Crystal  Symmetry  System  Method  Remark  Hf-177 isotropic HFCC [MHz]  ¹⁷⁷Hf anisotropic hyperfine parameter b (A∥ = a + 2b) [MHz]
monoclinic HfO2  P21/c  Nb on Hf's site next to a vacancy of O, charge -3, spin 1, on the O site with 3 Hf at a mean 2.08 Å, about C1 symmetry, nucleus: Hf with 6 O at 2.11 to 2.46 Å and 1 Nb at 2.78 Å, 2.78 Å from the atom with the most spin  HSE06  hardly checked against measurements for such a metal; the ground state is unsure; the isotropic part lacks core polarization  63.4  4.02